[DFT-r2SCAN] NaCl2 [C2/m]: ΔH_f = -1.4 eV atom⁻¹
[rVV10] MgGa2SnO6 [P-3m1] (remark: doubtful: the gap is so narrow that the bands may be inverted): harmonic mean of the directional hole effective masses = 0.707 m_e
[DFT (LDA)] SnS2 [Fd-3m], -2.4% uniaxial strain along [001]: volume per atom = 22 Å^3/atom
[DFT-PBEsol] WIr2Ga [P4/mmm]: N(E) within ~0.2 eV of E_F = 0.360 states/eV per atom, Fermi-surface average of v_F = 6.884 10⁵ m/s, G_H = 133.3 GPa, Young's modulus (Voigt–Reuss–Hill average) = 346.7 GPa, elastic modulus C11 = 570.6 GPa, elastic modulus C12 = 132.0 GPa
[r²SCANh] SrZnOTe [No. 186], (10-10) biaxial strain, ε = -1.5%: calculated VBM–CBM gap = 3.1 eV
[DFT-PBEsol] Al2NP [No. 26] (remark: without LO-TO splitting): highest-frequency Γ mode without LO–TO splitting = 665 cm^-1
[PET-OMat-S (machine-learned potential)] ordered GaP0.875As0.125 [No. 156]: ΔH_f = -0.4 eV atom⁻¹
[PET-OMAD-S (machine-learned potential)] In4GaSb5 [Imm2], +2.4% biaxial strain in the (001) plane: volume per atom = 34 Å^3/atom
[PET-OMAD-S (machine-learned potential)] Mg3Hf2TiIr3Ga3 [No. 44], (001) biaxial strain, ε = +3.6%: volume per atom = 16 Å^3/atom
[DFT-PBEsol] Ga3AlP2Bi2 [No. 38]: volume per atom = 25 Å^3/atom
[DFT (LDA)] indium gallium aluminum antimonide (InGa2AlSb4) [No. 82]: effective mass of electrons = 0.02 m_e
[DFT-HSE06] Cu2AlBS4 [No. 82]: calculated VBM–CBM gap = 3.0 eV